SnZrBaO5 (C2/c)
functional: DFT-r2SCAN
theoretical density: 5.458 g/cm3
mean NN distance: 2.063 Å
unit-cell parameter a: 7.324 Å
unit-cell parameter b: 9.885 Å
c-axis lattice parameter: 7.806 Å
conventional unit cell angle β: 113.1 deg

CO2 (Pnma), started as Pna21
functional: SCAN
remark: doubtful: it includes the strain energy of another functional's geometry
relative total energy (Pnma phase taken as zero): -0.03 meV atom⁻¹

W3Ti2Ta3 (Immm), +0.8% uniaxial strain along [001]
functional: DFT-r2SCAN
distance from W to its farthest first-shell neighbor: 2.822 Å
mean lateral strain ε_lat: -0.250 %

Pd2CoFe3 (C2/m)
functional: DFT-r2SCAN
polycrystalline P-wave velocity: 5.065 km/s
polycrystalline transverse sound velocity: 2.265 km/s
Debye temperature Θ_D from the average sound velocity: 323.1 K

WSSe (P-6m2), -1% biaxial strain in the (0001) plane
functional: GLLB-SC
remark: doubtful
hole effective mass (harmonic mean over directions): 0.666 m0

CoRuBa2O6 (Fm-3m)
functional: SevenNet-0 (machine-learned potential)
G_VRH: 35.50 GPa
E_VRH: 95.55 GPa
Poisson's ratio from the Hill-averaged bulk and shear moduli: 0.346

GaPdZr (P6_3/mmc)
functional: OFR2
density of states within about 0.2 eV of the Fermi energy: 0.513 states/eV per atom

CoPrC2 (Cc)
functional: PBEsol+DMFT
largest long-lived d-shell local moment in the paramagnetic state: 0.108 Bohr magnetons
instantaneous d-shell moment (maximum over sites): 1.415 Bohr magnetons
effective mass enhancement: 1.218

Pd5Mo (P-62m)
functional: DFT-PBEsol
V/N: 14.5 A^3/atom

In8PdCe2 (P4/mmm), +3% uniaxial strain along [100], other dimensions held
functional: PET-OMat-S (machine-learned potential)
strain energy: 6.596 meV atom⁻¹
axial stress under uniaxial loading (tensile positive): 2.694 GPa

SiSn (P-3m1), -2% uniaxial strain along [11-20]
functional: DFT-PBEsol
V/N: 26.6 A^3/atom

tetragonal Ti3Bi4O12, at 7.5 GPa
functional: TASK
median optical transition energy: 7.143 eV

Ta3LaO9 (Pnma)
functional: DFT-HSE06
calculated electronic band gap: 4.33 eV
experiment: Ta3LaO9 (perovskite): band gap 3.87 eV

C18H12N2O2 (C2), at 6 GPa
functional: rVV10
V/N: 7.9 A^3/atom

Sc2YSe (R3m)
functional: PET-MAD-S 1.6 (machine-learned potential)
elastic stiffness constant C44: 40.92 GPa
Poisson's ratio from the Hill-averaged bulk and shear moduli: 0.232
polycrystalline P-wave velocity: 5.095 km/s
polycrystalline transverse sound velocity: 3.010 km/s
Debye temperature Θ_D from the average sound velocity: 337.5 K

Ga2S2Te (R-3m)
functional: rev-vdW-DF2
B_0: 41 GPa